{"formula": "SnC", "sg": "Cm", "xc": "HISS", "computed E_g [eV]": 0.0}
{"formula": "Cd4MgS2Te3", "sg": "R3m", "xc": "r2SCAN meta-GGA", "cell volume per atom [A^3/atom]": 31}